bare (110) face of tungsten, reaction Y(MeCp)3 → C18H20Y* + H* (by C-H scission; Y(MeCp)3 = tris(methylcyclopentadienyl)yttrium) at a full inhibitor layer of (dimethylamino)trimethylsilane (bound by SiMe3(NMe2) → SiC5H14N* + ½ H2; 2.0 per nm²), less one molecule per cell,, 1.48 nm² cell, gas at 10 Pa by transition-state theory on r2SCAN+rVV10 (remark: not checked against measurements; with estimated vibrations) → Arrhenius activation energy of the reaction from the adsorbed state (250 °C) 1.12 eV, log10 of the prefactor of the reaction from the adsorbed state in s⁻¹ (250 °C) 13.1, log10 of the rate constant of the reaction from the adsorbed state in s⁻¹ (250 °C) 2.3, log10 of the reverse rate constant in s⁻¹ (250 °C) 1.8, log10 of the reaction probability per collision (250 °C) 0.0
bare TiN(100), reaction MoO2Cl2 → MoO2Cl* + Cl* at a full inhibitor layer of benzaldehyde (bound by benzaldehyde → benzaldehyde*; 2.2 per nm²), 1.78 nm² cell, gas at 10 Pa by transition-state theory on optB88-vdW//r2SCAN+rVV10 (remark: not checked against measurements; from a constrained structure, not a true saddle; its electronic state is in doubt; other bonds change too; the inhibitors move aside, over an unknown barrier; with estimated vibrations) → log10 of the net rate per site in s⁻¹, ignoring competing reactions (250 °C) 4.2, log10 of the net rate per site in s⁻¹, ignoring competing reactions (400 °C) 4.2, log10 of the net rate per site in s⁻¹, ignoring competing reactions (550 °C) 4.1
amorphous HfO2 (6.7 OH per nm²) with Mo(NMe2)4 chemisorbed at a surface O-H site as O-Mo(NMe2)3* after loss of one dimethylamine molecule, reaction Mo(NMe2)3* + H2 → MoH(NMe2)2* + HNMe2, 1.19 nm² cell, gas at 10 Pa by transition-state theory on ωB97M-V//r2SCAN+rVV10 (remark: not checked against measurements; one patch of a glass that a learned potential made; the precursor's own reaction is doubtful) → log10 of the net rate per site in s⁻¹, ignoring competing reactions (150 °C) -6.1, log10 of the net rate per site in s⁻¹, ignoring competing reactions (250 °C) -4.4, log10 of the net rate per site in s⁻¹, ignoring competing reactions (350 °C) -3.2, log10 of the net rate per site in s⁻¹, ignoring competing reactions (450 °C) -2.4
amorphous SiO2 surface with an OH density of 4.1 nm⁻², reaction O-H* + Ni(dmap)2 → O-Ni(dmap)* + Hdmap (Ni(dmap)2 = bis(1-dimethylamino-2-propoxo)nickel), 1.45 nm² cell, gas at 10 Pa by transition-state theory on optB88-vdW//r2SCAN+rVV10 (remark: r2SCAN+rVV10 missed its lab check on sticking probabilities; a spin crossing wasn't calculated; a structure isn't fully relaxed; an unconfirmed saddle; its electronic state is in doubt; one patch of a glass that a learned potential made; the path was followed in a higher electronic state; the slab has a lower form; with estimated vibrations) → log10 of the net rate per site in s⁻¹, ignoring competing reactions (150 °C) -3.7, log10 of the net rate per site in s⁻¹, ignoring competing reactions (250 °C) 0.9, log10 of the net rate per site in s⁻¹, ignoring competing reactions (350 °C) 3.7, log10 of the net rate per site in s⁻¹, ignoring competing reactions (450 °C) 4.1
bare (111) face of copper, reaction HfCl4 → HfCl3* + Cl* at a full inhibitor layer of phenol (bound by phenol → C6H5O* + ½ H2; 4.7 per nm²), less one molecule per cell,, 1.48 nm² cell, gas at 10 Pa by transition-state theory on optB88-vdW//r2SCAN+rVV10 (remark: not checked against measurements; from a constrained structure, not a true saddle; the inhibitors move aside, over an unknown barrier; with estimated vibrations) → log10 of the rate constant of the reaction from the adsorbed state in s⁻¹ (250 °C) 6.2
Ru(0001), with a quarter layer of O in hcp hollows (2×2), reaction MoCl5 → MoCl4* + Cl* at a full inhibitor layer of (dimethylamino)trimethylsilane (bound by SiMe3(NMe2) → SiC3H9* + C2H6N*; 1.1 per nm²), less one molecule per cell,, 1.76 nm² cell, gas at 10 Pa by transition-state theory on r2SCAN+rVV10 (remark: not checked against measurements; an unconfirmed saddle; other bonds change too; the product can fall back, so it assumes a further step that takes 1 s; with estimated vibrations) → log10 of the net rate per site in s⁻¹, ignoring competing reactions (250 °C) 3.7, log10 of the net rate per site in s⁻¹, ignoring competing reactions (400 °C) 3.1, log10 of the net rate per site in s⁻¹, ignoring competing reactions (550 °C) 2.7
amorphous RuO2 film on Ru(0001) bearing 3.8 OH/nm² (model of the native oxide on Ru), reaction O-H* + HfCp(OMe)3 → O-Hf(C5H5)(OMe)2* + MeOH (HfCp(OMe)3 = (cyclopentadienyl)trimethoxohafnium), 1.57 nm² cell by optB88-vdW//r2SCAN+rVV10 (remark: not checked against measurements; a structure isn't fully relaxed; its electronic state is in doubt; one patch of a glass that a learned potential made; the path is probably at a poor site) → reaction energy (from the separated reactants to the adsorbed products) -1.77 eV, desorption energy of the gaseous product 1.06 eV
Si0.5Ge0.5(100), with OH on each dimer's Si and H on its Ge, on alternate sides of the row, MoOCl4 adsorbed, 1.22 nm² cell by r2SCAN+rVV10 (remark: an electron probably moves on adsorption; one random arrangement of the alloy) → change in the cell's dipole moment on adsorption (positive if its positive end points outward) -1.32 e Å, zero-point correction to the adsorption energy 0.01 eV, harmonic entropy of adsorption (250 °C, 1 bar) -165 J/(mol K)
wurtzite CoO(0001) with 5.7 bridging OH per nm² (a model of cobalt's native oxide), reaction [C4H9O3P]H* + HfCl4 → [C4H9O3P]HfCl3* + HCl at a full inhibitor layer of butylphosphonic acid (bound by BuPO3H2 → PC4H10O3* + H*; 2.8 per nm²), 1.40 nm² cell, gas at 10 Pa by transition-state theory on optB88-vdW//r2SCAN+rVV10 (remark: not checked against measurements; from a constrained structure, not a true saddle; the rate leaves out the wait in a deeper state, so may be far too fast; the top is only an upper limit; the top may be a constrained point on the way into the layer; this method nearly closes the oxide's gap; with estimated vibrations) → Arrhenius activation energy of the reaction from the adsorbed state (250 °C) 0.78 eV, log10 of the reaction probability per collision (250 °C) 0.0
Si-H/NH-terminated β-Si3N4(0001) (6.0 and 6.0 nm⁻², respectively), reaction N-H* + RuCp2 → N-Ru(C5H5)* + CpH (RuCp2 = bis(cyclopentadienyl)ruthenium), 1.50 nm² cell, gas at 10 Pa by transition-state theory on ωB97M-V//r2SCAN+rVV10 (remark: r2SCAN+rVV10 missed its lab check on sticking probabilities; other bonds change too; with estimated vibrations) → log10 of the net rate per site in s⁻¹, ignoring competing reactions (150 °C) -34.1, log10 of the net rate per site in s⁻¹, ignoring competing reactions (250 °C) -27.4, log10 of the net rate per site in s⁻¹, ignoring competing reactions (350 °C) -22.9, log10 of the net rate per site in s⁻¹, ignoring competing reactions (450 °C) -19.6
bare (0001) face of cobalt, reaction Ru(tmm)(CO)3 → Ru(tmm)(CO)2* + CO* (Ru(tmm)(CO)3 = tricarbonyl(trimethylenemethane)ruthenium) at a full inhibitor layer of trimethoxy(propyl)silane (bound by Si(nPr)(OMe)3 → SiC6H15O3* + ½ H2; 1.4 per nm²), 1.47 nm² cell by r2SCAN+rVV10 (remark: not checked against measurements; from a constrained structure, not a true saddle; the inhibitors move aside, over an unknown barrier) → transition-state energy (relative to the separated reactants) -2.02 eV, shift of the transition-state energy by the inhibitor (inhibited less uninhibited surface, each at its best site) 0.66 eV